First-principles data

AgBiTe2 (I-42d)
functional: r2SCAN+rVV10
calculated smallest direct gap: 1.01 eV
observed: AgBiTe2 (rocksalt (B1), Fm-3m): band gap 0.3 eV

MgBeSi2As4 (I-4, No. 82)
functional: r2SCANh
calculated smallest direct gap: 1.91 eV
calculated E_g (with SOC): 1.82 eV
density ρ: 3.84 g/cc
energy relative to the most stable decomposition products: 48 meV/atom

Sc2GeTe4 (C2/m)
functional: DFT-r2SCAN
calculated smallest direct gap: 1.19 eV

CdInSbTe (R3m, No. 160)
functional: HSEsol
calculated smallest direct gap: 0.82 eV
calculated E_g (with SOC): 0.54 eV
density ρ: 5.82 g/cc
energy relative to the most stable decomposition products: 19 meV/atom

AlGe (Pnnm)
functional: DFT-r2SCAN
calculated smallest direct gap: 0.29 eV

Li5Cu(PO4)2 (Pm)
functional: DFT-HSE06
calculated smallest direct gap: 4.51 eV
density ρ: 3.01 g/cc
energy relative to the most stable decomposition products: 19 meV/atom

MgMn5O8 (I-4m2, No. 119)
functional: DFT-HSE06
calculated smallest direct gap: 2.79 eV

Ba2V3O8(OH) (P21/m, No. 11)
functional: r2SCAN+U
calculated smallest direct gap: 1.67 eV

Ba11(CN2)2N6 (P42/mnm, No. 136)
functional: DFT-HSE06
calculated smallest direct gap: 1.59 eV

K2PdF4 (C2/m)
functional: DFT-HSE06
calculated smallest direct gap: 4.34 eV

LaZnPO (P4/nmm)
functional: DFT-HSE06
calculated smallest direct gap: 1.48 eV
density ρ: 5.73 g/cc
energy relative to the most stable decomposition products: -102 meV/atom
observed: band gap 1.5 eV (approximate)

ordered AgInTe1.5Se0.5 (C2, No. 5)
functional: DFT-HSE06
calculated smallest direct gap: 0.92 eV

NaY(SeO3)2 (R3)
functional: DFT-HSE06
calculated smallest direct gap: 5.31 eV

CsNdHgTe3 (Cmcm, No. 63)
functional: DFT-HSE06
remark: 4f levels left out
calculated smallest direct gap: 1.70 eV
calculated E_g (with SOC): 1.48 eV

PrGaO3 (Pnma)
functional: r2SCANh
remark: 4f levels left out
calculated smallest direct gap: 5.56 eV

KGd2AgS4 (Cmcm, No. 63)
functional: DFT-HSE06
calculated smallest direct gap: 2.35 eV